Calculated properties

Calculations on a neutral Va_F center (site 1 of 2) in lithium hexafluorostannate in P4₂/mnm (36-atom cell, from the pure elements) with r2SCAN yield a ΔEf of 5.01 eV.
With LDA, we obtain for a P_Te center in Cu₂CdGeSe₃Te in Cm (1 in 4) (remark: doubtful: it includes the strain energy of another functional's geometry) an energy of substitution of 0.37 eV.
With MS-PBEl, we obtain for a neutral Va_Ir center in IrNiCu₂Al₄ in Cmm2 (32-atom cell, from the pure elements) (remark: doubtful: it includes the strain energy of another functional's geometry) a ΔEf of 2.99 eV.
Calculations on ordered In₀.₄Ga₀.₆As₀.₆Sb₀.₄ in Imm2 with PET-OMat-S+D3(BJ) (machine-learned potential) yield a θD from elastic constants of 244.7 K.
Calculations on ordered KInI₀.₅Br₂.₅ in P1 with HSE06 yield an enthalpy of mixing ΔH_mix from the R3 end members KInI₃ and KInBr₃ of 4.842 meV per atom.
Calculations on a KNa₂CrO₄(100) slab in I4̄2m (14.4 Å film) with EV93 yield a net magnetization of 0.12 Bohr magnetons per atom.
Calculations on an Ag_Pt center in Pt₂Cu₅Ge in Pbam (1 in 8) with r2SCAN yield a near-Fermi-level density of states (DOS, window half-width ≈ 0.4 eV) of 0.318 states/eV per atom.
Calculations on a neutral Va_Sb center (site 5 of 7) in In₃Ga₂Al₂Sb₇ in Cm (42-atom cell, from the pure elements) with r²SCAN+rVV10 (remark: doubtful: it includes the strain energy of another functional's geometry) yield a ΔEf of 2.52 eV.
With r²SCAN+rVV10, we obtain for a Mn_Ru center (site 1 of 2) in Ba₄LaRu₃O₁₂ in C2/m (1 in 6) a near-Fermi-level density of states (DOS, window half-width ≈ 0.4 eV) of 0.238 states/eV per atom, a spin polarisation near the Fermi level of -61.66 %, a total magnetic moment per cell of 12.99 μB and a largest local spin magnetic moment μ_spin of 2.521 μB.
With evGW0@r²SCAN, we obtain for a Sr_Ba center (site 2 of 2) in Ba₂SiTe₄ in P2₁/m (1 in 8) a theoretical max. energy gap near EF of 2.266 eV and a theoretical ε(lowest unoccupied) − ε(highest occupied) of 2.266 eV.
Calculations on the (010) surface of SrSn2Te3 in Immm (9.6 Å film) with HSEsol yield an ionization potential (IP) of 4.50 eV.
With r²SCAN+rVV10, we obtain for H substituting for Ge in hexagonal-diamond Ge in P63/mmc (1 in 48) an energy of substitution of 2.23 eV.
With vdW-DF-C09, we obtain for Bi substituting for Cd in MgCdZn2O4 in R3m (1 in 4) (remark: doubtful) a total magnetic moment per cell of 0.139 μB and a largest local spin magnetic moment μ_spin of 0.015 μB.
Calculations on a La₈AgGa₂(100) slab in C2/m (18.1 Å film) with r²SCAN+SOC yield a work function φ of 2.87 eV.
Calculations on Sn substituting for Ge in BaInAuGe2 in I4mm (1 in 10) with HSE06 yield a near-Fermi-level density of states (DOS, window half-width ≈ 0.4 eV) of 0.314 states/eV per atom.
Calculations on KInAu₂I₄ in I222 with HSE06 yield a V/N of 41.4 Å^3/atom.
Calculations on a Bi_Sn center in 1T-tin(IV) sulfide (1 in 9) with rMGGAC yield a largest local spin magnetic moment μ_spin of 0.122 μB.
With r²SCAN+D3(BJ)+SOC, we obtain for Ba₄RhO₆ in I4/mmm a near-Fermi-level density of states (DOS, window half-width ≈ 0.4 eV) of 0.353 states/eV per atom.
Calculations on the (11-20) surface of NaHS in R3m (15.5 Å film) with r2SCAN yield a theoretical minimum vertical band gap of 3.855 eV.
Calculations on a (0001)-oriented film of VSn₂ (about 7 Å thick, with Pb for the outermost Sn) with WC yield a largest local spin magnetic moment μ_spin of 2.868 μB.
With AM05, we obtain for a neutral S_As center in ScAsS in P4/nmm (48-atom cell, from the pure elements) (remark: doubtful: it includes the strain energy of another functional's geometry) a ΔEf of 0.12 eV.
Calculations on a Rh_Ga center in wurtzite gallium(III) arsenide in P6₃mc (1 in 24) with MACE-MPA-0 (machine-learned potential) yield an energy of substitution of 1.25 eV.
With HLE17, we obtain for a Mo_W center in Zr₃WN₆ in Cmc2₁ (1 in 4) a theoretical max. energy gap near EF of 1.931 eV and a theoretical ε(lowest unoccupied) − ε(highest occupied) of 1.931 eV.
Calculations on a Co_Ir center (site 2 of 2) in Zr₄MoIr₃ in I4/mmm (1 in 12) with PBEsol yield an energy of substitution of 1.12 eV.